Simulation summary

According to r2SCAN meta-GGA, the Ti-vacancy pair (TiIn–VIn) in bixbyite indium oxide in Ia3̄, No. 206 (charge -2, on the In site with 6 O at 2.18 Å and the In site with 6 O at 2.13 to 2.23 Å, atom: Ti with 6 O at 1.82 to 2.23 Å, part of the defect) has a net Bader charge on Ti in the ground state of 2.28 e. According to r2SCAN on r2SCAN+rVV10 geometries, a C atom (bonded to H and 2 C, and to 2 Ru of the surface) of intact adsorbed ZrCp(NMe2)3 on adsorbate-free Ru(0001) (surface concentration Γ = 0.99 nm⁻²) (remark: partly dissociated, with a bond stretched by over 18%) has a net Bader charge of the carbon atom in the ground state of -0.20 e, a Bader charge on C in the core-hole state, including the charge of the hole of -1.20 e and a Bader electrons gained by the adsorbate upon core-hole creation (overestimates the charge transfer) of 0.89. According to RPBE//rev-vdW-DF2, the reaction ZrCl4(g) + 2 SiCl4(g) + 6 H2(g) → ZrSi2(s) + 12 HCl(g) (remark: this method missed its lab check, putting depositions too far uphill) has an electronic contribution to the reaction energy of 9.10 eV, a reaction free energy at 200 °C with each gas at 1 bar of 6.89 eV, a reaction free energy at 300 °C with each gas at 1 bar of 6.42 eV and a reaction free energy at 400 °C with each gas at 1 bar of 5.96 eV. According to B2GP-PLYP-D3(BJ)//ωB97X-D3(BJ), the gas-phase dissociative electron attachment e⁻ + SbMe2(NEtMe) → SbMe(NEtMe)⁻ + CH3 (remark: not checked against measurements) has a thermodynamic energy threshold E_thr at 0 K of 1.51 eV. At the r2SCAN on HSE06 geometries level, the Al-vacancy pair (AlLa–VO) in A-type lanthanum oxide (charge +1, spin 1/2, on the O site with 6 La at a mean 2.73 Å, about Cs symmetry, nucleus: La with 7 O at 2.38 to 2.70 Å, 6.15 Å from the atom with the most spin) shows a Voronoi spin population of the atom of 0.001 electrons. At the optB88-vdW//rev-vdW-DF2 level, the reaction CHC* → CH* + C* on Al-terminated Ni2Al3(10-11) (remark: the same calculation in rev-vdW-DF2 missed its lab check) shows an activation energy from the adsorbed reactant of 1.41 eV. According to RPBE-D3//r2SCAN+rVV10, CF₄ on F-functionalized α-cristobalite SiO₂(101) (4.9 F per nm²) (adsorbed as the whole molecule, 0.61 per square nanometre) (remark: not checked against measurements) has an adsorbate binding energy Eb (more negative = stronger binding) of -0.12 eV. According to r2SCAN meta-GGA, an O atom (bonded to 4 In; 2.95 Å from the defect) at an O vacancy holding one H (charge +1; as H on metal; the missing O was bonded to 3 In and 1 Zn; nearest metals In at 2.1 Å, In at 2.2 Å, In at 2.6 Å, Zn at 3.3 Å and In at 3.4 Å) in amorphous In-Zn oxide (In:Zn = 5:1) (remark: such values missed their lab check; a learned potential made the glass; the sign means little, as η is near 1) has a ¹⁷O QCC (C_Q) of 1.26 MHz and an electric field gradient asymmetry parameter of 0.92.